When neutral interstitial Al (Al_i) in Mo-Al compound MoAl12 (space group No. 204) (52-atom simulation cell, Mo-rich chemical potentials) is calculated with r²SCAN+SOC (remark: doubtful: it includes the strain energy of another functional's geometry), the formation energy is 2.12 eV. When a neutral Sn vacancy in CuSnBiSe3 (space group P21/m) (24-atom cell, from the pure elements) is calculated with HSE (remark: doubtful: it includes the strain energy of another functional's geometry), the formation energy is 0.93 eV. When a neutral Ge vacancy in Ta2Mn3Ge (space group R-3m) (24-atom cell, from the pure elements) is calculated with DFT-LDA (remark: doubtful: it includes the strain energy of another functional's geometry), the formation energy is 4.46 eV. We ran AM05 on a neutral Te vacancy (site 1 of 2) in Ge4SSeTe2 (space group R3m) (32-atom cell, from the pure elements) (remark: doubtful: it includes the strain energy of another functional's geometry) and found that its formation energy is 2.48 eV. We ran PET-OMat-S (machine-learned potential) on a neutral Ru vacancy defect (v_Ru) in scandium ruthenium phosphide ScRu2P2 (space group No. 139) (25-atom supercell, elemental reference states) and found that its formation energy is 1.51 eV. We ran r²SCAN+D4+SOC on neutral interstitial As (As_i) in In7PAs4Sb2 (space group No. 1) (28-atom supercell, elemental reference states) (remark: doubtful: it includes the strain energy of another functional's geometry) and found that its formation energy is 2.79 eV. When a neutral O interstitial in Li3NbO4 (space group Pmn21) (32-atom cell, from the pure elements) is calculated with rVV10 (remark: doubtful: it includes the strain energy of another functional's geometry), the formation energy is 1.13 eV. We ran GGA-PBEsol on neutral interstitial C (C_i) in tantalum niobium carbide TaNbC2 (space group No. 187) (32-atom supercell, elemental reference states) (remark: doubtful) and found that its formation energy is 3.01 eV. When a neutral Br vacancy defect (v_Br) (site 2 of 2) in silver manganese bromide AgMnBr3 (space group No. 12) (30-atom supercell, elemental reference states) is calculated with DFT-LDA (remark: doubtful: it includes the strain energy of another functional's geometry), the formation energy is 3.45 eV. When a neutral N vacancy defect (v_N) (next to 6 Nb) in Nb5WC2N4 (space group No. 44) (24-atom supercell, elemental reference states) is calculated with r²SCAN, the formation energy is 4.11 eV. We ran SevenNet-l3i5 (machine-learned potential) on a neutral Bi-on-Ga antisite (Bi_Ga) (5-fold site) in Sr-Pt-Ga-Bi compound Sr2Pt4Ga3Bi (space group No. 21) (30-atom supercell, elemental reference states) and found that its formation energy is 0.48 eV. We ran HSE on a neutral H interstitial defect (H_i) in yttrium ruthenium cobalt silicide Y2RuCoSi2 (space group No. 115) (24-atom supercell, elemental reference states) (remark: doubtful: it includes the strain energy of another functional's geometry) and found that its formation energy is -0.63 eV. We ran GGA-PBEsol on a neutral Sb-on-Ag antisite (Sb_Ag) in francium rubidium silver antimonide FrRb2Ag3Sb2 (space group No. 166) (32-atom supercell, elemental reference states) (remark: doubtful) and found that its formation energy is 0.76 eV. We ran r²SCAN on a neutral S vacancy defect (v_S) (site 2 of 3) in ZrS2 (zirconium disulphide) (space group No. 12) (36-atom simulation cell, S-rich chemical potentials) and found that its formation energy is 3.39 eV. We ran PET-MAD-S 1.6+D3(BJ) (machine-learned potential) on neutral interstitial As (As_i) in gallium aluminum arsenide GaAl5As6 (space group No. 3) (24-atom supercell, elemental reference states) and found that its formation energy is 3.52 eV. We ran WC on a neutral Ge vacancy (site 3 of 4) in Sn5Ge4Si7 (space group Pm) (32-atom cell, from the pure elements) (remark: doubtful: it includes the strain energy of another functional's geometry) and found that its formation energy is 0.31 eV. When a neutral Al-on-Se antisite (Al_Se) in AlSeO4F (space group No. 2) (28-atom supercell, elemental reference states) is calculated with HSE (remark: doubtful: it includes the strain energy of another functional's geometry), the formation energy is 0.01 eV. When a neutral Y vacancy defect (v_Y) in yttrium oxide Y3O (space group No. 182) (24-atom simulation cell, Y-rich chemical potentials) is calculated with GGA-PBEsol, the formation energy is 2.01 eV. When a neutral Sc vacancy defect (v_Sc) (8-fold site) in scandium silicide Sc3Si5 (space group No. 1) (32-atom simulation cell, Si-rich chemical potentials) is calculated with SCAN+rVV10 (remark: doubtful: it includes the strain energy of another functional's geometry), the formation energy is 2.09 eV. When a neutral Sb vacancy defect (v_Sb) (site 2 of 6) in indium aluminum antimonide InAl5Sb6 (space group No. 6) (24-atom supercell, elemental reference states) is calculated with r²SCAN, the formation energy is 3.37 eV. When a neutral Zn vacancy defect (v_Zn) (next to 2 Se and 2 Te) in Zn4SSe2Te (space group No. 38) (32-atom supercell, elemental reference states) is calculated with PET-OMAD-S+D3(BJ) (machine-learned potential), the formation energy is 1.88 eV. When a neutral Si vacancy defect (v_Si) in Sn2GeSi (space group No. 164) (32-atom supercell, elemental reference states) is calculated with r²SCAN, the formation energy is 0.00 eV. When a neutral Hf vacancy defect (v_Hf) in hafnium ruthenium carbide Hf2Ru6C (space group No. 225) (36-atom supercell, elemental reference states) is calculated with TM (remark: doubtful: it includes the strain energy of another functional's geometry), the formation energy is 6.54 eV. When a neutral Ge-on-Mn antisite in Y3Mn2Ge7 (space group P2/m) (24-atom cell, from the pure elements) is calculated with PET-OMat-S (machine-learned potential), the formation energy is 1.91 eV. When a neutral Sr vacancy (8-fold site) in Sr3Cr2O8 (space group C2) (26-atom cell, from the pure elements) is calculated with r²SCAN, the formation energy is 5.99 eV. When neutral interstitial O (O_i) in lanthanum bismuth oxide La2BiO5 (space group No. 5) (32-atom supercell, elemental reference states) is calculated with SevenNet-0 (machine-learned potential), the formation energy is -0.58 eV. When a neutral Ca vacancy in CaFe2SiP (space group I4mm) (25-atom cell, from the pure elements) is calculated with r²SCAN (remark: doubtful: the cells may be in different spin or electronic states, so their differences needn't come from the stated change), the formation energy is 2.57 eV. We ran GGA-PBEsol on a neutral Se vacancy defect (v_Se) (site 2 of 3) in NaPSe3 (space group No. 2) (30-atom supercell, elemental reference states) and found that its formation energy is 0.66 eV. When neutral interstitial N (N_i) in tantalum tungsten molybdenum nitride TaWMo2N4 (space group No. 5) (24-atom supercell, elemental reference states) is calculated with MACE-MPA-0 (machine-learned potential), the formation energy is 3.17 eV. We ran LAK on a neutral Mo vacancy in MoReS2Te2 (space group Imm2) (24-atom cell, from the pure elements) (remark: doubtful: it includes the strain energy of another functional's geometry) and found that its formation energy is 2.59 eV. We ran r²SCAN+rVV10 on a neutral Pb vacancy defect (v_Pb) (site 3 of 4) in Pb8S4SeTe3 (space group No. 2) (32-atom supercell, elemental reference states) (remark: doubtful: it includes the strain energy of another functional's geometry) and found that its formation energy is 2.56 eV. When neutral interstitial Sc (Sc_i) in scandium gallium oxide ScGaO3 (space group No. 146) (40-atom supercell, elemental reference states) is calculated with HSE (remark: doubtful: it includes the strain energy of another functional's geometry), the formation energy is 1.65 eV.